Within r2SCAN+rVV10, wurtzite AlN co-doped with Li (8.33% of cation sites) and Ti (16.7% of cation sites) (stress-free, one quasi-random Al36Ti8Li4N48 cell) is found to have an average volume per cation of 21.41 Å³, a ratio of the c to the a lattice parameter of 1.571 and an average internal parameter u of 0.3859.
Within r2SCAN+rVV10, wurtzite GaN doped with 8.33% Y on the cation sites ((0001) film at +2% biaxial strain, one quasi-random Ga44Y4N48 cell, lowest unconstrained path found for polarization reversal in 48 formula units) is found to have a V$_{TS}$ per cation of 24.47 Å³, a c/a (TS) of 1.578 and a calculated bandgap (at the transition state) of 1.89 eV.
antipolar orthorhombic (Pbca) HfO$_{2}$ doped with 25 cat.% Sn (stress-free, one quasi-random Hf24Sn8O64 cell) was studied in r2SCAN+rVV10, where its average volume per cation equals 32.81 Å³.
antipolar orthorhombic (Pbca) Hf$_{0.5}$Zr$_{0.5}$O$_{2}$ doped with 6.25 cat.% Ti (clamped to the polar phase's (111) plane at +2% biaxial strain, in its own lowest orientation, one quasi-random Hf15Zr15Ti2O64 cell) was studied in r2SCAN+rVV10, where its average volume per cation equals 33.81 Å³ and its mean biaxial stress (tension positive) equals 8.5 GPa.
Within r2SCAN+rVV10, polar orthorhombic Hf$_{0.5}$Zr$_{0.5}$O$_{2}$ whose cation sites are 12.5% Al and 6.25% Ti, with 3.12% of the O sites vacant to compensate (stress-free, one quasi-random Hf13Zr13Al4Ti2O62 cell, lowest unconstrained path found for polarization reversal in 32 formula units) (remark: a more distorted form of the stress-free polar phase is lower) is found to have a V$_{TS}$ per cation of 32.90 Å³ and a calculated bandgap (at the transition state) of 3.14 eV.
rock salt GaN with Zn on 4.17% of the cation sites and O on 4.17% of the anion sites (stress-free, one quasi-random Ga46Zn2N46O2 cell) was studied in r2SCAN+rVV10, where its average volume per cation equals 18.71 Å³.
Within r2SCAN+rVV10, Pca2₁ ZrO$_{2}$ with 6.25% Ce on the cation sites ((111) film at 0% biaxial strain, one quasi-random Zr30Ce2O64 cell, uniform polarization reversal through the tetragonal structure) is found to have a V$_{TS}$ per cation of 34.36 Å³ and a calculated bandgap (at the transition state) of 2.59 eV.
Within r2SCAN+rVV10, vacancy-compensated Ba-doped Pca2₁ ZrO$_{2}$, Ba on 3.12% of cation sites and vacancies on 1.56% of O sites ((001) film at +1% biaxial strain, one quasi-random Zr31BaO63 cell, uniform polarization reversal with oxygen crossing the cation planes, through Pbcm) is found to have a V$_{TS}$ per cation of 33.80 Å³ and a calculated bandgap (at the transition state) of 3.65 eV.
Within r2SCAN+rVV10, tetragonal (P42/nmc) Hf0.5Zr0.5O2 with Si on 6.25% of the cation sites and uncompensated vacancies on 3.12% of the O sites (stress-free, one quasi-random Hf15Zr15Si2O62 cell) (remark: the tetragonal cell is distorted, and is tetragonal only on average) is found to have an average volume per cation of 33.10 Å³.
wurtzite-type AlN ((0001) film at 0% biaxial strain, lowest unconstrained path found for polarization reversal in 48 formula units) was studied in r2SCAN+rVV10, where its V$_{TS}$ per cation equals 21.05 Å³, its c/a (TS) equals 1.626 and its calculated bandgap (at the transition state) equals 4.45 eV.
Within r2SCAN+rVV10, P42/nmc tetragonal HfO$_{2}$, Lu on 12.5% of cation sites, compensating O vacancies on 3.12% of O sites (stress-free, one quasi-random Hf28Lu4O62 cell) is found to have an average volume per cation of 33.05 Å³.
Within r2SCAN+rVV10, wurtzite AlN co-doped with Mg (16.7% of cation sites) and Zr (16.7% of cation sites) ((0001) film at +1% biaxial strain, one quasi-random Al32Mg8Zr8N48 cell) is found to have an average volume per cation of 23.15 Å³, a ratio of the c to the a lattice parameter of 1.522, an average internal parameter u of 0.3956 and a mean biaxial stress (tension positive) of 3.0 GPa.
vacancy-compensated Mg-doped Pca2₁ HfO$_{2}$, Mg on 3.12% of cation sites and vacancies on 1.56% of O sites ((001) film at +1% biaxial strain, one quasi-random Hf31MgO63 cell, uniform polarization reversal with the polar and spacer layers swapping roles) was studied in r2SCAN+rVV10, where its V$_{TS}$ per cation equals 33.85 Å³ and its calculated bandgap (at the transition state) equals 4.02 eV.
Gd-doped layered hexagonal AlN (16.7% of cation sites, layers held flat) (clamped to the wurtzite phase's (0001) plane at +3% biaxial strain, one quasi-random Al40Gd8N48 cell) was studied in r2SCAN+rVV10, where its average volume per cation equals 21.79 Å³, its ratio of the c to the a lattice parameter equals 1.370 and its mean biaxial stress (tension positive) equals -9.2 GPa.
Within r2SCAN+rVV10, polar orthorhombic (Pca21) Hf0.5Zr0.5O2 with Lu on 6.25% of the cation sites and Ta on 6.25% of the cation sites (stress-free, one quasi-random Hf14Zr14Lu2Ta2O64 cell, lowest unconstrained path found for polarization reversal in 32 formula units) is found to have a V$_{TS}$ per cation of 33.61 Å³ and a calculated bandgap (at the transition state) of 4.32 eV.
vacancy-compensated La-doped Pca2₁ ZrO$_{2}$, La on 6.25% of cation sites and vacancies on 1.56% of O sites ((111) film at +1% biaxial strain, one quasi-random Zr30La2O63 cell) was studied in r2SCAN+rVV10, where its average volume per cation equals 34.95 Å³, its mean polar shift of the anions from ideal fluorite positions equals 0.265 angstrom and its mean biaxial stress (tension positive) equals 3.2 GPa.
Within r2SCAN+rVV10, wurtzite GaN co-doped with Zn (16.7% of cation sites) and Ti (16.7% of cation sites) ((0001) film at 0% biaxial strain, one quasi-random Ga32Zn8Ti8N48 cell) is found to have an average volume per cation of 23.11 Å³, a ratio of the c to the a lattice parameter of 1.615, an average internal parameter u of 0.3787 and a mean biaxial stress (tension positive) of 0.0 GPa.
Within r2SCAN+rVV10, vacancy-compensated Ca-doped Pca2₁ HfO$_{2}$, Ca on 3.12% of cation sites and vacancies on 1.56% of O sites (clamped to the polar phase's (111) plane at +1% biaxial strain, in its own lowest orientation, one quasi-random Hf31CaO63 cell) is found to have an average volume per cation of 33.67 Å³ and a mean biaxial stress (tension positive) of 3.7 GPa.
wurtzite AlN with Hf on 8.33% of the cation sites and C on 8.33% of the anion sites (stress-free, one quasi-random Al44Hf4C4N44 cell, uniform polarization reversal through the layered hexagonal structure) was studied in r2SCAN+rVV10, where its V$_{TS}$ per cation equals 20.50 Å³, its c/a (TS) equals 1.295 and its calculated bandgap (at the transition state) equals 2.75 eV.
Within r2SCAN+rVV10, vacancy-compensated Sr-doped Pca2₁ Hf$_{0.5}$Zr$_{0.5}$O$_{2}$, Sr on 3.12% of cation sites and vacancies on 1.56% of O sites (stress-free, one quasi-random Zr16Hf15SrO63 cell, uniform polarization reversal with oxygen crossing the cation planes, through Pbcm) is found to have a V$_{TS}$ per cation of 33.01 Å³ and a calculated bandgap (at the transition state) of 3.90 eV.
Within r2SCAN+rVV10, Sc-doped layered hexagonal AlN (50% of cation sites, layers held flat) (clamped to the wurtzite phase's (0001) plane at -1% biaxial strain, one quasi-random Al24Sc24N48 cell) is found to have an average volume per cation of 21.86 Å³, a ratio of the c to the a lattice parameter of 1.342 and a mean biaxial stress (tension positive) of -20.5 GPa.
Within r2SCAN+rVV10, wurtzite GaN doped with 16.7% Sc on the cation sites ((0001) film at -2% biaxial strain, one quasi-random Ga40Sc8N48 cell, lowest unconstrained path found for polarization reversal in 48 formula units) is found to have a V$_{TS}$ per cation of 23.45 Å³, a c/a (TS) of 1.699 and a calculated bandgap (at the transition state) of 2.56 eV.
polar orthorhombic (Pca21) Hf0.5Zr0.5O2 with La on 6.25% of the cation sites and compensating vacancies on 1.56% of the O sites ((001) film at -2% biaxial strain, one quasi-random Hf15Zr15La2O63 cell, uniform polarization reversal with oxygen crossing the cation planes, through Pbcm) was studied in r2SCAN+rVV10, where its V$_{TS}$ per cation equals 33.02 Å³ and its calculated bandgap (at the transition state) equals 3.96 eV.
Within r2SCAN+rVV10, polar orthorhombic (Pca21) HfO2 with Si on 6.25% of the cation sites (clamped to the polar phase's (001) plane at -2% biaxial strain, in its own lowest orientation, one quasi-random Hf30Si2O64 cell) is found to have an average volume per cation of 32.08 Å³, a mean polar shift of the anions from ideal fluorite positions of 0.254 angstrom and a mean biaxial stress (tension positive) of -8.5 GPa.
tetragonal (P42/nmc) HfO2 with Lu on 6.25% of the cation sites and compensating vacancies on 1.56% of the O sites (stress-free, one quasi-random Hf30Lu2O63 cell) was studied in r2SCAN+rVV10, where its average volume per cation equals 32.98 Å³.
vacancy-compensated Sm-doped Pca2₁ HfO$_{2}$, Sm on 12.5% of cation sites and vacancies on 3.12% of O sites (stress-free, one quasi-random Hf28Sm4O62 cell) was studied in r2SCAN+rVV10, where its average volume per cation equals 34.22 Å³ and its mean polar shift of the anions from ideal fluorite positions equals 0.245 angstrom.
wurtzite Al$_{0.67}$Sc$_{0.33}$N doped with 8.33% Y on the cation sites ((0001) film at -2% biaxial strain, one quasi-random Al28Sc16Y4N48 cell, uniform polarization reversal through the layered hexagonal structure) was studied in r2SCAN+rVV10, where its V$_{TS}$ per cation equals 20.96 Å³, its c/a (TS) equals 1.397 and its calculated bandgap (at the transition state) equals 1.40 eV.
Within r2SCAN+rVV10, vacancy-compensated Mn-doped Pca2₁ Hf$_{0.5}$Zr$_{0.5}$O$_{2}$, Mn on 3.12% of cation sites and vacancies on 1.56% of O sites (stress-free, one quasi-random Zr16Hf15MnO63 cell) is found to have an average volume per cation of 33.53 Å³, a mean polar shift of the anions from ideal fluorite positions of 0.276 angstrom and a net spin moment per supercell from a spin-parallel start of 5 μ_B.
Within r2SCAN+rVV10, polar orthorhombic (Pca21) HfO2 with uncompensated vacancies on 3.12% of the O sites (stress-free, Hf32O62 cell, uniform polarization reversal through the tetragonal structure) is found to have a V$_{TS}$ per cation of 33.04 Å³ and a calculated bandgap (at the transition state) of 1.70 eV.
vacancy-compensated Ca-doped Pca2₁ ZrO$_{2}$, Ca on 3.12% of cation sites and vacancies on 1.56% of O sites ((111) film at +3% biaxial strain, one quasi-random Zr31CaO63 cell, lowest unconstrained path found for polarization reversal in 32 formula units) was studied in r2SCAN+rVV10, where its V$_{TS}$ per cation equals 34.95 Å³ and its calculated bandgap (at the transition state) equals 4.12 eV.
Within r2SCAN+rVV10, polar orthorhombic (Pca21) Hf0.5Zr0.5O2 with Ti on 3.12% of the cation sites (stress-free, one quasi-random Zr16Hf15TiO64 cell, uniform polarization reversal with oxygen crossing the cation planes, through Pbcm) is found to have a V$_{TS}$ per cation of 32.54 Å³ and a calculated bandgap (at the transition state) of 3.61 eV.
Within r2SCAN+rVV10, wurtzite GaN co-doped with Mg (8.33% of cation sites) and Ti (8.33% of cation sites) (stress-free, one quasi-random Ga40Mg4Ti4N48 cell, lowest unconstrained path found for polarization reversal in 48 formula units) is found to have a V$_{TS}$ per cation of 23.50 Å³, a c/a (TS) of 1.627 and a calculated bandgap (at the transition state) of 2.09 eV.